First-principles data

- orthorhombic perovskite lead(II) zirconate [Pbam], +3% biaxial strain in the (001) plane: r2SCAN+rVV10 mean electron effective mass 0.39 electron masses
- titanium selenide Ti<sub>2</sub>Se<sub>3</sub> [R-3m], +2% uniaxial strain along [11-20]: GFN1-xTB (tight binding) density of states within about 0.2 eV of the Fermi level 4.744 states/eV per atom, energy relative to the unstrained cell 2.206 meV/atom, uniaxial stress, positive in tension 1.689 GPa
- Zn2GeSiN4 [I-4]: PET-OMAD-S (machine-learned potential) lowest optical phonon at the zone centre (negative if imaginary) 169.0 cm⁻¹
- Lu<sub>4</sub>PAsSb<sub>2</sub> [P2/m]: PET-OMAD-S (machine-learned potential) lowest optical phonon at the zone centre (negative if imaginary) 32.15 cm⁻¹
- RuIrNi<sub>4</sub>Al<sub>2</sub>C [P4/mmm]: DFT (PBEsol) density of states within about 0.4 eV of the Fermi level 0.640 states/eV per atom
- SrPb5Se6 [C2/m]: PET-OMat-S (machine-learned potential) formation energy -0.81 eV per atom
- HfTa<sub>2</sub>SiC<sub>3</sub> [R3m]: DFT (r2SCAN) density 11.85 g/cm³, mean distance to the nearest neighbour 2.128 Å, lattice constant a 3.102 Å, lattice constant c 30.50 Å, mean distance from the Si site to its 3 nearest neighbours 1.946 Å
- Pu<sub>2</sub>O<sub>2</sub>Se [P-3m1]: DFT (LDA) (remark: doubtful) density of states within about 0.2 eV of the Fermi level 1.914 states/eV per atom, spin polarisation near the Fermi level 99.33 %